Calculated properties

Compound  Space group  System  Method  Remark  Result
MoSi2  I4/mmm  cleavage through a sheet of As on Si sites in the (001) plane, C11b structure, 2.44 As per nm² or 1 per 4 primitive cells of the plane, neutral cell, cut between atomic planes 1.33 Å apart, with Si outermost on both sides  r2SCAN+rVV10 on r2SCAN geometries  not checked against measurements  segregation energy per As atom from the bulk to the relaxed fracture surface (negative for an embrittler) -1.61 eV; relative shift of the relaxed separation work from the pure-crystal value -11.5 %; relaxed work of separation W_sep (both surfaces combined) 4.85 J m-2
3C-SiC  F4̄3m  Co in an interstitial position (Coᵢ), q = -1, defect density 1×10²⁰ cm⁻³, without phonon-carrier scattering  PBEsol (partly with r2SCAN force constants) + T-matrix and Boltzmann transport  the same calculation in r2SCAN missed its lab check on dopants that give free carriers; the defect's scattering is probably a little low; may not be converged in the phonon mesh  LTC at 300 K with a 20 nm boundary MFP 29.8 W/(m K); LTC at 300 K with a 100 nm boundary MFP 64.6 W/(m K); LTC at 300 K with a 1000 nm boundary MFP 107 W/(m K)
a-Ga-Zn-O (cation ratio Ga:Zn = 2:1)  -  O atom (bonded to 3 Ga; 3.33 Å from the defect) at an O vacancy (charge +2; the missing O was bonded to 2 Ga and 2 Zn; nearest metals Ga at 2.1 Å, Zn at 2.2 Å, Ga at 2.4 Å, Ga at 3.5 Å and Zn at 3.5 Å)  LAK on r2SCAN geometries  such values missed their lab check; a learned potential made the glass; includes a lasting rearrangement of the glass  ¹⁷O NMR quadrupolar coupling parameter C_Q 5.58 MHz
Ge  -  H in an interstitial position (Hᵢ), at the measured lattice, charge 0, spin 1/2, about D3d symmetry, nucleus: Ge with 4 Ge at 2.45 Å, 4.02 Å from the atom with the most spin, mean of 12 alike  DD-PBE0 on HSE06 geometries  this charge is never the stable one; probably depends on the cell's size  integrated spin magnetization in the atom's Voronoi volume 0.003 electrons
(110) slab in vacuum with 9 cation layers cleaved from bulk rock-salt GaN (space group Fm-3m)  -  adsorbate-free  HSE06 on r2SCAN+rVV10 geometries  not checked against measurements; unsure, as the film's gap is nearly or fully closed in r2SCAN+rVV10; it may have no barrier to the lower form; only metastable  E_surf (mean of both faces) 2.08 J m-2; ΔE vs. bulk WZ (P63mc) 1329.8 meV per cation
α-cristobalite SiO₂(101) with a single-silanol surface concentration of 4.9 × 10¹⁴ cm⁻²  -  reaction O-H* + Nb(OEt)5 → O-Nb(OEt)4* + EtOH (first ligand exchange), periodic cell with a 1.63 nm² cross section  r2SCAN+rVV10  not checked against measurements  reactant adsorption energy (negative if bound) -1.60 eV; reaction energy from separated reactants to separated products -0.93 eV; reaction energy ΔE at the best site sampled, with reactants and products at infinite separation -1.39 eV; reaction energy from isolated reactants to adsorbed products (before desorption) -1.96 eV; energy change on desorption of the product molecule (adsorbed → gas) 1.03 eV
amorphous In-Ga oxide (In:Ga = 1:2)  -  Ga atom (bonded to 4 O at 1.78 to 1.90 Å), defect-free, quenched sample 3  DFT-r2SCAN  such values missed their lab check; a learned potential made the glass  ⁷¹Ga NMR quadrupolar coupling parameter C_Q -27.8 MHz; asymmetry parameter of the nuclear quadrupole interaction 0.31
bare RuO2(110)  -  ordered monolayer of the thiol C18H38S (R-SH → RS* + H*, R = octadecyl, H* on a surface anion), 3.4 molecules per nm², 2 per cell  r2SCAN+rVV10 on rev-vdW-DF2 geometries  not checked against measurements; r2SCAN+rVV10's magnetism here may be an artefact  work function of the unfunctionalized surface 5.62 eV
C  Fd3̄m  substitutional Al on the C site at the 30° Shockley partial dislocation, Burgers vector 1/6⟨112⟩, line along ⟨110⟩, glide plane (111), core structure: glide set, with its core atoms paired along the line, one defect per 10.1 Å of line  dielectric-dependent r2SCAN hybrid on r2SCAN geometries  the same calculation in r2SCAN missed its lab check in Si  defect–dislocation interaction energy at defect charge q = -1, with attraction counted as positive 2.41 eV
bare (111)-oriented silver surface  -  ordered monolayer of the carboxylic acid C12H25NO2 (R-COOH → RCOO* + ½ H2, R = 11-aminoundecyl)  optB88-vdW on rev-vdW-DF2 geometries  not checked against measurements; a small difference, which magnifies errors  differential reaction energy per molecule from 3.97 to 4.63 molecules/nm² (negative = favorable) -1.3 eV; differential reaction energy per molecule from 4.63 to 5.56 molecules/nm² (negative = favorable) -2.5 eV
hydroxyl-covered anatase TiO₂(001) with a terminal OH density of 4.7 × 10¹⁴ cm⁻²  -  C atom (bonded to 3 H and O; one of 3 alike) of intact adsorbed Si(nPr)(OMe)3, coverage 0.78 × 10¹⁴ cm⁻²  HSE06 ΔSCF on r2SCAN+rVV10 geometries  its lab check passed, but had no case like this; the real surface's full reconstruction is left out  C 1s binding energy (referenced to the vacuum level of the adsorbate-free surface, calibrated to one measured line) 292.03 eV
the reaction Zr(N(CH3)2)3(Cp)* → Zr(cyclo[CCHCHCHCH])(N(CH3)2)3* + H* on Si-terminated ZrSi2(021) (axes c < a < b)  -  -  rev-vdW-DF2  -  stretched C-H bond length in the TS geometry (bond breaking) 1.48 Å; magnitude of the TS imaginary frequency with the slab atoms held fixed 299 cm-1; transition-state net Bader charge of the adsorbate -1.08 e; zero-point energy contribution to the forward activation barrier -0.11 eV
Ir(111) with no preadsorbed species  -  band of the C-C stretch of CH bonded to two C and Ru (mixed with the C-C stretch of CH2 bonded to two C; bend of CH bonded to two C and Ru; the higher in wavenumber of 2 such; 2 modes per cell) at the reacting site after the step Ru(EtCp)2 → C14H17Ru* + H* (Ru(EtCp)2 dissociates at a C-H bond of an ethyl's CH3), lateral cell size 1.0 nm²  rev-vdW-DF2  not checked against measurements; the product may have lower forms  IR intensity per cell with the field normal to the surface 3.1 km/mol
amorphous SiOCN with 11 at.% H (Si₄₀O₄₀N₁₈C₁₀H₁₄ model)  -  reaction Si-O + CH3OH → Si-OCH3 + H-O of one molecule with one Si-O bond, before reaction, with the molecule sitting by one 1.6 Å bond taken as typical, where the attacked silicon bonds to 3 O and 1 C and the departing oxygen bridges 2 Si at 120°  r2SCAN+rVV10  the glass is a bond-switching model  r(Si_attacked–O_leaving) 1.60 Å; d(Si–O) between the attacked atom and the O from the molecule 7.62 Å; distance d(O–H) between the molecule's O and the H being transferred 0.97 Å; separation between the departing oxygen and the hydrogen being transferred 7.26 Å
GaAs  -  Ga-Li pair (Ga_As–Liᵢ), charge 0, Cs but nearly C3v symmetry, local vibrational mode: the highest of 4, mainly a stretch of Ga-Li  DFT-r2SCAN  a nearby empty level may soften the modes too much  mode frequency (harmonic) 398 cm-1; vibrational wavenumber in the harmonic approximation using a cell with 64 sites and a single k point 405 cm-1; harmonic vibrational wavenumber after ⁷Li → ⁶Li substitution of the defect Li atom 426 cm-1
Pt  Fm3̄m  Ar in an interstitial position (Arᵢ), most stable site: Ar substituting for Pt with the Pt atom pushed out, Ar with 13 Pt neighbours, Pt atoms relaxed off their lattice sites  DFT-r2SCAN  run without spin, though r2SCAN would give the crystal moments  smallest ħω of the three localized Ar modes in a rigid host lattice 28 meV; intermediate ħω of the three localized Ar modes in a rigid host lattice 28 meV; highest Ar vibrational frequency ħω in the rigid-lattice approximation 30 meV
AlAs  -  vacancy-H pair (V_As–Hᵢ), charge +2, C3v symmetry, local vibrational mode: the highest of 3, mainly a stretch of Al-H  HSE06 at r2SCAN's lattice  -  vibrational wavenumber in the harmonic approximation using a cell with 64 sites and a single k point 1539 cm-1
rocksalt PbS  -  Bi incorporated on the S sublattice (Bi_S)  DFT-HSE06  -  minimum Bi–S interatomic distance in charge state +3 2.56 Å; displacement of Bi from the lattice site in charge state +3 1.89 Å; minimum Bi–Pb interatomic distance in charge state -1 3.05 Å; displacement of Bi from the lattice site in charge state -1 0.01 Å
β-Ga₂O₃  -  Fe-Li pair (Fe_Ga–Li_Ga), charge 0, spin 5/2, on the Ga site with 4 O at a mean 1.84 Å and the Ga site with 6 O at a mean 2.00 Å, about C1 symmetry, nucleus: Li with 4 O at 1.81 to 2.00 Å, part of the defect, 3.27 Å from the atom with the most spin  DFT-HSE06  -  isotropic hyperfine constant a(⁷Li) -0.25 MHz; dipolar HFCC A_dip of ⁷Li (A∥ = A_iso + 2A_dip) -0.66 MHz; C_Q(⁷Li) 0.17 MHz; integrated spin magnetization in the atom's Voronoi volume 0.000 electrons
Si  Fd3̄m  Pd interstitial at the Lomer dislocation, Burgers vector 1/2⟨110⟩, line along ⟨110⟩, glide plane (001), core structure: 5/7 ring, one defect per 15.4 Å of line  HSE06 on r2SCAN geometries  not checked against measurements; the crystal between the cell's cores is strongly sheared  equilibrium charge state q at the dislocation core for E_F = E_VBM + E_g/2 0.00 e; most stable charge state in the bulk with the Fermi level at mid-gap 0.00 e
unpassivated (110) face of rutile-structured SnO₂  -  ordered monolayer of the alcohol C10H5F17O (R-OH → RO* + H*, R = 1H,1H,2H,2H-perfluorodecyl, H* on a surface anion), areal density 3.11 nm⁻², 2-molecule supercell  rev-vdW-DF2  sensitive to the slab's thickness  number of gauche torsions along the tails, N_g 0 per cell; mean count of surface attachment bonds 1 per molecule; average adsorbate–substrate bond length d(O–Sn) 2.05 Å
non-crystalline InGaZnO₄  -  In atom (with a share of the trapped electrons; neighbours O at 2.17, 2.18, 2.23 and 2.28 Å; nearest metal In at 2.90 Å; 1.86 Å from the defect) at an O vacancy holding one H (charge -1; as H on metal; the missing O was bonded to 2 In and 1 Zn; nearest metals In at 1.8 Å, In at 1.9 Å, Zn at 2.2 Å, Ga at 2.8 Å and Ga at 3.0 Å)  DFT-r2SCAN  a learned potential made the glass; the structure isn't a minimum in HSE06; it may ionize in a larger cell; metals trap two of the electrons, and in HSE06 such forms are almost never as stable as charge +1  n_s(defect) − n_s(no defect) within the same atom's sphere 0.09
a-Ga-Zn-O (cation ratio Ga:Zn = 1:5)  -  O atom (bonded to 2 Ga and 1 Zn at 1.82 to 2.05 Å), undefected host, quenched structure no. 4  DFT-r2SCAN  such values missed their lab check; a learned potential made the glass  ¹⁷O NMR quadrupolar coupling parameter C_Q 5.30 MHz; asymmetry parameter of the nuclear quadrupole interaction 0.57
cubic Y₂O₃  Ia3̄  Al-Al pair (Al_Y–Al_Y), minimum-energy configuration at every charge state  DFT-HSE06  the supercell may bias an open shell's anisotropy; unreliable, as a carrier is only weakly bound; not checked against measurements  P_min (q = -1, E_F at VBM), lowest principal value of the elastic dipole tensor P_ij (P > 0 for expansion) -24.4 eV; middle principal elastic dipole moment at charge -1, Fermi level at VBM (sign convention: positive expands the crystal) -17.6 eV; P_1 in the -1 charge state for E_F = E_v (elastic dipole principal values ordered P_1 ≥ P_2 ≥ P_3, positive for dilatation of the crystal) -11.7 eV